Simulation summary

r²SCAN run on Sn3Ti16FeO40 (P1) finished: bulk modulus K = 191 GPa